Simulation summary

- cupric oxide (CuO) (P42/mmc, #131), (101) facet, 5.1 Å slab: DFT (PBE) surface energy γ 0.5 J m-2
- Ag2PdSn(100) surface (Pmmn, #59), 9.2 Å slab: PET-OMat-S (machine-learned potential) surface energy γ 0.7 J m-2
- MoW(010) surface (Cmmm, #65), 11.2 Å slab: DFT (PBE) surface energy γ 3.0 J m-2
- In2Ga3N2As3 (Imm2), (100) surface, 5.8 Å film: rSCAN (remark: doubtful: it includes the strain energy of another functional's geometry) surface energy γ 0.8 J m-2